When tetragonal Cr3Ni2 (P4/mmm, no. 123) is calculated with PBEsol (remark: doubtful), the V/N is 11.3 Å3/atom.
We ran SG4 on rhombohedral Ca3Nb2O8 (R-3m, no. 166) and found that its V/N is 14.3 Å3/atom.
We ran WC on orthorhombic Cs2GeClBr3 (Immm, no. 71) and found that its conduction-band effective mass is 0.20 m0.
We ran r2SCAN+D3(BJ) on monoclinic C2As2F12N2Te4 (P21/c, no. 14) (at 2 GPa) and found that its V/N is 16.8 Å3/atom.
When tetragonal NiSn2 (I4/mcm, no. 140) is calculated with LDA, the electronic density of states near the Fermi level (within about 0.2 eV) is 0.470 states/eV per atom.
When ZnZr4In5 (P4/mmm) is calculated with r²SCAN, the a-axis lattice constant is 3.242 Å, the unit-cell edge length c is 20.37 Å, the calculated density is 7.791 g cm⁻³ and the mean nearest-neighbor separation is 3.039 Å.
We ran PBEsol on tetragonal Nb8Pb (I4/mmm, no. 139) and found that its computed bandgap energy is 0.00 eV.
When tetragonal RuCuAl3 (I4mm, no. 107) (+2.25% [110]/[001] shear strain) is calculated with PBEsol, the reflectance (589 nm) is 48.13 %, the n(589 nm) is 3.221, the k (589 nm) is 2.650, the n(193 nm) is 1.402 and the k (193 nm) is 2.555.
When Hf2FeIr3 (Cmmm) is calculated with HSE06, the electronic density of states near the Fermi level (within about 0.2 eV) is 0.315 states/eV per atom, the spin polarization P close to the Fermi level is -30.92 % and the largest atomic spin magnetic moment is 3.176 μ_B.
When orthorhombic Li2HgGeS2Se2 (Fmm2, no. 42) (biaxial ε_∥ = -2%, (001) plane) is calculated with HSE06, the computed bandgap energy is 2.21 eV.
When monoclinic InBiSi2O7 (C2, no. 5) is calculated with MACE-MPA-0 (machine-learned potential), the Voigt–Reuss–Hill shear modulus is 52.60 GPa, the VRH Young's modulus is 137.4 GPa, the VRH Poisson's ratio is 0.306, the polycrystalline longitudinal elastic wave velocity v_l is 5.775 km s⁻¹, the v_t (polycrystal) is 3.054 km s⁻¹ and the Debye temperature from elastic constants is 430.4 K.
When trigonal BeCd5Te6 (P3m1, no. 156) is calculated with PBEsol, the directional harmonic mean hole mass ⟨1/m_h*⟩⁻¹ is 0.207 m0.
When TaNbBi2P2 (Pm) is calculated with PBEsol, the Debye temperature from elastic constants is 244.4 K.
We ran MACE-MPA-0 (machine-learned potential) on trigonal Sn3In2Se6 (P-31m, no. 162) and found that its ΔE_f is -0.42 eV atom⁻¹.
We ran SevenNet-0 (machine-learned potential) on tetragonal LaCdIn5 (P4/mmm, no. 123) and found that its lowest zone-center optical phonon frequency (negative if imaginary) is 11.74 cm^-1.
When orthorhombic Ba3WN3 (Cmcm, no. 63) is calculated with r²SCAN, the computed bandgap energy is 0.00 eV.
We ran SCAN on rhombohedral Rb2InAsBr6 (R-3, no. 148) and found that its V/N is 35.2 Å3/atom.
When trigonal Y3LuSc2O9 (P3m1, no. 156) (with the lattice vectors of La3LuSc2O9) is calculated with DD-PBE0, the computed minimum direct energy gap is 5.572 eV.
When orthorhombic InGaPSb (P2221, no. 17) (with the lattice vectors of InAlPSb) is calculated with HSE06, the computed minimum direct energy gap is 0.443 eV.
When tetragonal HfRh (P4/mmm, no. 123) (with the lattice vectors of NbRh) is calculated with LDA, the electronic density of states near the Fermi level (within about 0.2 eV) is 0.852 states/eV per atom and the average band velocity magnitude at E_F is 6.213 10⁵ m/s.
We ran SevenNet-0 (machine-learned potential) on rhombohedral Sr8Ir4Fe3Co (R3m, no. 160) and found that its elastic stiffness c11 is 54.25 GPa, its elastic stiffness c12 is 41.60 GPa, its elastic stiffness c13 is 0.00 GPa, its elastic stiffness c33 is 0.16 GPa and its elastic stiffness c44 is -0.03 GPa.
When Mg3Al2SiO8 (Cm) (+1% biaxial strain in the (010) plane) is calculated with PET-MAD-S 1.6+D3(BJ) (machine-learned potential), the V/N is 9.9 Å3/atom.
When hexagonal UPd2Al3 (P6/mmm, no. 191) is calculated with LDA+SOC (remark: not the ground state), the electronic density of states near the Fermi level (within about 0.2 eV) is 1.285 states/eV per atom, the largest atomic spin magnetic moment is 1.318 μ_B and the maximum on-site orbital magnetic moment (absolute value) is 2.326 μ_B. Experiment gives it an ordered moment of 0.85 μB (hexagonal, for U).
We ran MACE-MPA-0 (machine-learned potential) on orthorhombic TiPdSi (Pnma, no. 62) and found that its Voigt–Reuss–Hill shear modulus is 77.99 GPa, its VRH Young's modulus is 201.6 GPa, its VRH Poisson's ratio is 0.292, its polycrystalline longitudinal elastic wave velocity v_l is 6.260 km s⁻¹, its v_t (polycrystal) is 3.391 km s⁻¹ and its Debye temperature from elastic constants is 458.0 K.